At the HSE06 level, near-interfacial V_O defect with one Cl atom added, a-SiO2 on a-InGaZnO4 (1.2 angstroms inside the InGaZnO4 (amorphous) from interface 2) (remark: one site in one model; includes a wider rearrangement of the stack; a lower structure may be missing; not checked against measurements) shows an energy of reaction for passivation, atoms referenced to Cl2 molecules, Fermi energy at midgap of a-InGaZnO4 (negative = exothermic) of -1.47 eV and a passivation reaction energy with HCl as source and 1/2 H2 as by-product, E_F at mid-gap of amorphous InGaZnO4 (negative if exothermic) of -0.49 eV. At the HISS level, a Si dangling bond (backed by two Si and one O) with added Cl near the interface of La-doped HfO2/SiO2 on Si(001) (interface 4 (lower Si(001) face in contact with SiO2), 0.4 Å into the Si) (remark: one site in one model; the site was built around H, so may be tight; a lower structure may be missing; not checked against measurements) shows a passivation energy relative to Cl2 molecules (negative if exothermic) with the Fermi level at Si midgap of -3.19 eV and a reaction energy for passivation by HCl with release of 1/2 H2 (E_F at Si mid-gap, negative = exothermic) of -2.17 eV. According to HISS, an As dangling bond (backed by one Al, one Ga and one In) with added Cl near the interface of Al2O3 on As-terminated In0.5Ga0.5As(001) (in the In0.5Ga0.5As layer, 0.8 Å from its lower arsenic-terminated (001) boundary with Al2O3 (interface 2)) (remark: one site in one model; the defect moves or rebonds away from this site; the site was built around H, so may be tight; a lower structure may be missing; the passivant doesn't stay bonded at the defect; includes a wider rearrangement of the stack; not checked against measurements) has an energy change upon passivation, with atoms supplied by or released as Cl2 molecules and the Fermi energy at the center of the In0.5Ga0.5As bandgap (negative when exothermic) of -1.35 eV and a passivation reaction energy (negative if exothermic) from HCl, releasing 1/2 H2 (Fermi level at mid-gap of In0.5Ga0.5As) of -0.33 eV. According to r2SCAN, a regular Si-Si bond with added Cl near the interface of SiO2 on Si(001) (model 2) (1.9 Å into the Si from interface 1) (remark: one site in one model; the passivant doesn't stay bonded at the defect; not checked against measurements) has a passivation energy relative to Cl2 molecules (negative if exothermic) with the Fermi level at Si midgap of -0.59 eV and a reaction energy for passivation by HCl with release of 1/2 H2 (E_F at Si mid-gap, negative = exothermic) of 0.38 eV. At the HSE06 level, a Si dangling bond (backed by three Si, a centre of the Pb family) with added Cl near the interface of interface between Si4O5N2 and Si(001) (d_int = 0.9 Å (in Si, from interface #1)) (remark: one site in one model; the site was built around H, so may be tight; a lower structure may be missing; not checked against measurements) shows a passivation energy relative to Cl2 molecules (negative if exothermic) with the Fermi level at Si midgap of -0.93 eV and a reaction energy for passivation by HCl with release of 1/2 H2 (E_F at Si mid-gap, negative = exothermic) of 0.05 eV.